First-principles data

Compound & Functional & Remark & Result \\
\hline
individual silicon adatom on the surface of monolayer 1T-SnS2 & DFT (PBEsol) & the same calculation in r2SCAN+rVV10 missed its lab check on barriers & adatom migration barrier for hopping in the most favorable direction 0.424 eV \\
a single F adatom on Rh(111) & DFT (PBEsol) & the same calculation in r2SCAN+rVV10 missed its lab check on barriers & adatom migration barrier for hopping in the most favorable direction 0.156 eV \\
a single Ni adatom on Si(111), with one F on each top Si atom & rev-vdW-DF2 & the same calculation in r2SCAN+rVV10 missed its lab check on barriers; it lies within the top layers, so is no ordinary adatom; the saddle lies beneath the surface; an idealized termination & adatom migration barrier for hopping in the most favorable direction 0.179 eV \\
isolated Al adatom on Cu(100) under 3% biaxial compressive strain & r²SCAN+rVV10 & not checked against measurements & adatom migration barrier for hopping in the most favorable direction 0.527 eV; exchange-mechanism migration barrier of the adatom at the surface 0.864 eV \\